Mg3ZnSe4 (P-43m) by r²SCAN -> hole Fröhlich coupling constant 1.6, electron Fröhlich coupling constant 0.65
SrGe6N8 (Imm2) by r²SCAN (remark: signs depend on the cell's orientation) -> second-order non-linear optical coefficient d33 -8.38 pm/V, second-order non-linear optical coefficient d32 3.28 pm/V, second-order non-linear optical coefficient d31 1.23 pm/V